At the r²SCAN+rVV10 level, a shorted capacitor of wurtzite Al0.67Sc0.33N (0001) between Mo(110) electrodes (8 cation planes thick, ordered alloy with zigzag chains of the rarer cation, bcc Mo strained to fit the film, abrupt single-domain model, with 2/3 N added for each outermost cation at its top interface, polarized toward the top interface, at the interface that the polarization points toward) (remark: not checked against measurements) shows an areal density of N(film)–Mo(electrode) contacts of 21.7 per nm², a minimum distance between N in the film and Mo in the electrode of 2.00 angstrom, a mean separation of film N and electrode Mo atoms in contact across the interface of 2.08 angstrom, an areal density of Sc(film)–Mo(electrode) contacts of 8.4 per nm², a minimum distance between Sc in the film and Mo in the electrode of 3.14 angstrom and a mean separation of film Sc and electrode Mo atoms in contact across the interface of 3.47 angstrom. At the transition-state theory on optB88-vdW//r²SCAN+rVV10 (no better than guessing on published processes) level, the initial uptake of tricarbonyl(trimethylenemethane)ruthenium after the inhibitor butanethiol (100 Pa; a layer with a one-molecule gap in each cell wherever it stays) on disordered RuO2 layer on Ru(0001), with 3.8 OH per nm² (a model of ruthenium's native oxide) versus amorphous SiO2 with 4.1 OH per nm² (precursor at 10 Pa) (remark: r2SCAN+rVV10 missed its lab check on sticking probabilities; first steps on ideal surfaces, not a film's selectivity; one patch of a glass that a learned potential made; the limits are for a further step that takes 1 s or no time; the reference surface relaxed to a lower form; the slab has a lower form; this approach missed its lab check on selectivity; uptake on oxidised Ru is rough) shows a log₁₀ of uptake rate on oxidized Ru over SiO2 (lower limit, 250 °C) of -12.4, a log₁₀ of uptake rate on oxidized Ru over SiO2 (lower limit, 350 °C) of -10.4, an upper bound on log10(r_ox-Ru/r_SiO2) at 250 °C of -10.2 and an upper bound on log10(r_ox-Ru/r_SiO2) at 350 °C of -6.4. According to ωB97M-V//ωB97X-D3(BJ), a gas-phase ligand-exchange intermediate (reactants RhCl(CO)2 + Zn(C2H5)2, products Rh(C2H5)(CO)2 + Zn(C2H5)Cl) (spin singlet, original and newly formed bonds coexisting) (remark: not checked against measurements) has a H − H(separated reactants) at 298 K of -160.0 kJ/mol. According to PBEsol, the 180° domain wall on (100) in polar orthorhombic (Pca21) HfO2 (with the tetragonal pattern kept and the polar layers in register) (remark: not checked against measurements) has a domain wall energy of 239.3 mJ/m², a coherent wall-motion barrier per step with O passing through the cation plane of 902.6 mJ/m² and a change in polarization across the wall, with oxygen crossing the cation plane of 135.6 μC/cm2. At the ωB97M-V//ωB97X-D3(BJ) level, the gas-phase dissociation SeH(OiPr)⁻ → Se(OiPr)⁻ + H (remark: not checked against measurements) shows an E_diss at 0 K of 1.69 eV. At the RPBE//PBE0-D3(BJ) level, the gas-phase reaction Mo(CH2CHCH2)4 → MoH(CH2CHCH2)3 + CH2CCH2 (remark: not checked against measurements) shows a reaction enthalpy Δ_rH at T = 298 K of 113.4 kJ/mol. At the r2SCAN level, the Cu vacancy on Al/Cu-terminated D513 Cu2Al3(10-10) (most stable bulk-truncated termination) (remark: this method missed its lab check on pure metals' adatoms; its lowest form is Cu vacancy plus Al on Cu's site plus Cu on Al's site; this ideal face wouldn't be stable in equilibrium) shows a migration energy along [010] of 1.56 eV, an energy barrier for migration parallel to [010] from the lowest metastable minimum on the path of 1.48 eV, a migration barrier across [010] of 1.10 eV and a migration energy perpendicular to [010] referenced to the lowest metastable state on the path of 1.02 eV. According to r²SCAN+rVV10//rev-vdW-DF2, CHCHCHCCH adsorbed on Si-terminated hexagonal MoSi2(10-11) (remark: the same calculation in rev-vdW-DF2 missed its lab check) has an E_f (vs. CH4(g), H2(g)) of 5.62 eV. According to r²SCAN+rVV10, Sb5 cluster on Ru(0001) (putative global minimum, unreacted with the surface) (remark: this method missed its lab check) has a binding energy per atom relative to isolated adatoms (positive = bound) of 0.00 eV, an average binding energy per atom of the supported cluster, free-atom reference (positive = bound) of 4.71 eV and a dissociation energy into adsorbed 3-atom and 2-atom clusters of -0.16 eV. At the PBE0-D3(BJ)/SMD//B3LYP-D4 with no outer waters and a literature proton hydration energy level, the dissociation of [MoO2(C6H6O7)(OH)]⁻ into [MoO2(C6H5O7)(OH)]²⁻ and H⁺ in water (ligand, in any protonation state: citrate) (remark: the same calculation in ωB97M-V/SMD missed its lab check; the method's mean absolute error on like measurements is 4.1 log units) shows a −log K_a at 25 °C of 3.7. According to ωB97M-V/SMD//B3LYP-D4 with 12 explicit outer waters, the reaction [La(H2O)9]³⁺ + NH2OH ⇌ [La(NH2OH)(H2O)7]³⁺ + 2 H2O in aqueous solution (ligand, in any protonation state: hydroxylamine) (remark: this method missed its lab check; the method's mean absolute error on like measurements is 1.8 log units) has a base-10 logarithm of the binding constant K at 25 °C of 1.6 and a standard molar Gibbs energy of reaction at 25 °C of -9.3 kJ/mol. At the optB88-vdW//r²SCAN+rVV10 level, MoCl5 adsorbed on a full inhibitor layer of tris(dimethylamino)(methyl)silane (bound by SiMe(NMe2)3 → SiC5H15N2* + C2H6N*; 1.3 per nm²) on bare W(110) surface (1.48 nm² supercell) (remark: not checked against measurements; the inhibitors move aside, over an unknown barrier) shows an energy change on adsorption of the intact molecule (negative if bound) of -2.80 eV. According to optB88-vdW//r²SCAN+rVV10, the reaction TiCl4 → TiCl4* (between the inhibitors) at a full inhibitor layer of acetylacetone (enol) (bound by Hacac → C5H7O2* + ½ H2; 3.4 per nm²), less one molecule per cell, on bare TiN(100) (1.78 nm² cell) (remark: not checked against measurements) has an energy change of reaction from isolated reactants to adsorbed products of -1.82 eV. According to ωB97M(2)//PBE0-D3(BJ), the gas-phase reaction SiMe2(NMe2)2 + HF → SiMeF(NMe2)2 + CH4 (remark: not checked against measurements; the barrier from the reactants' complex may be much higher) has a one-step activation enthalpy at 298 K relative to the separated reactants of 138.0 kJ/mol. At the ωB97M-V/SMD//B3LYP-D4 with no outer waters level, the aqueous equilibrium [MoO2(OH)2(H2O)] + H2O2 ⇌ [MoO2(O2)(H2O)2] + H2O (ligand, in any protonation state: peroxide) (remark: not checked against measurements, and ωB97M-V/SMD's mean absolute error on binding constants is 8.1 log units) shows a decimal logarithm of the equilibrium constant K at 25 °C of 0.3 and a standard molar Gibbs energy of reaction at 25 °C of -1.9 kJ/mol. According to r²SCAN+rVV10, B1-phase GaN with Mg occupying 4.17% and Hf occupying 4.17% of cation sites (fully relaxed, single Ga44Mg2Hf2N48 SQS) has a mean net Bader charge of Ga of 1.75 e, a mean net Bader charge of Hf of 2.46 e, a mean net Bader charge of Mg of 1.72 e and a mean net Bader charge of N of -1.78 e. According to LDA, O-doped wurtzite Al0.83Sc0.17N with O on 12.5% of anion sites and charge-compensating vacancies on 4.17% of cation sites (fully relaxed, single Al38Sc8N42O6 SQS) (remark: the same calculation in r2SCAN+rVV10 missed its lab check) has an optical dielectric constant normal to the c-axis of 4.66 and an out-of-plane optical dielectric constant (parallel to c) of 4.92. According to detailed balance with unit sticking on optB88-vdW//rev-vdW-DF2, C2H4 adsorbed on the (131) surface of C54-phase TiSi2 with mixed Si/Ti termination (lattice parameters a < b < c) (remark: the same calculation in rev-vdW-DF2 missed its lab check on binding energies) has a desorption rate constant at 200 °C, log10(k/s⁻¹) of 4.0, a desorption rate constant at 300 °C, log10(k/s⁻¹) of 6.3 and a desorption rate constant at 400 °C, log10(k/s⁻¹) of 7.9. According to r2SCAN, an O atom (bonded to 1 In, 1 Ga and 2 Zn; 3.65 Å from the defect) at an O vacancy holding one H (charge +1; as H on metal; the missing O was bonded to 1 In and 2 Zn; nearest metals Zn at 1.8 Å, Zn at 1.9 Å, In at 2.8 Å, Zn at 2.8 Å and Zn at 3.3 Å) in amorphous In-Ga-Zn oxide (In:Ga:Zn = 1:1:2) (remark: such values missed their lab check; a learned potential made the glass) has a ¹⁷O quadrupole coupling C_Q (eQV_zz/h) of -3.08 MHz and a quadrupolar asymmetry of 0.55. At the PBEsol level, the band of the rock of CH3 bonded to Si (the higher in wavenumber of 2 such; 2 modes per cell) at the reacting site after the step O-H* + SiMe2(NMe2)2 → O-SiMe2(NMe2)* + HNMe2 on hydroxylated α-cristobalite SiO2(101) (single silanols, 4.9 OH/nm²) (cell area 1.6 nm²) (remark: not checked against measurements; the product may have lower forms) shows an out-of-plane IR intensity per cell of 23 km/mol. At the HSE06 ΔSCF on r²SCAN geometries level, an O atom (neighbours Ga at 1.80 Å (which has 4 O), Zn at 2.04 Å (5 O), In at 2.07 Å (6 O); 2.8 Å from the defect) at interstitial H (charge -1; as H on metal; nearest metals Zn at 1.7 Å, In at 1.8 Å, In at 2.4 Å, In at 3.1 Å and Zn at 3.6 Å) in amorphous 2:1:2 indium-gallium-zinc oxide (remark: not checked against measurements; a learned potential made the glass; usually not the lowest form at this charge; without the cell's charged background, about 0.2 eV higher per unit of positive charge) shows an O 1s chemical shift in binding energy, referenced to the average of all O sites in the defect-free film of -0.88 eV. At the RPBE-D3//r²SCAN+rVV10 level, aniline adsorbed on bare bixbyite Y2O3(111) (molecular adsorbate, areal density 0.52 nm⁻²) shows a ΔE_ads (negative means binding) of -1.51 eV. According to optB88-vdW//r²SCAN+rVV10, the reaction Ru(EtCp)2 → C14H17Ru* + H* (by C-H scission; Ru(EtCp)2 = bis(ethylcyclopentadienyl)ruthenium) at a full inhibitor layer of 1,3-dimethylimidazol-2-ylidene (bound by IMe → C5H7N2* + ½ H2; 3.4 per nm²) on bare Cu(111) surface (1.48 nm² supercell) (remark: not checked against measurements; an unconfirmed saddle; the inhibitors move aside, over an unknown barrier) has a saddle-point energy relative to the isolated reactants of 1.86 eV, a surface reaction barrier starting from the adsorbed state of 2.72 eV and an increase in TS energy caused by the inhibitor, relative to the uninhibited surface, each at its best site of 1.68 eV. At the r2SCAN level, polar orthorhombic ZrO2 (space group 29) with cation-site Sc at 6.25% and compensating O vacancies on 1.56% of the O sublattice ((001) film, 0% biaxial strain, Zr30Sc2O63 SQS cell, single domain, axis 1 = long axis, axis 3 ∥ P (fluorite reference)) (remark: not checked against measurements) shows a piezoelectric tensor element e33 of -1.26 C/m², a piezoelectric tensor element e31 of -1.62 C/m², a piezoelectric tensor element e32 of -1.71 C/m², a piezoelectric tensor element e15 of -0.25 C/m² and a piezoelectric tensor element e24 of 0.71 C/m².